| Crystal | Case | Method | net spin moment [Bohr magnetons per atom] |
|---|---|---|---|
| CoVS2Br2 | freestanding sheet | DFT (LDA) | 0.33 |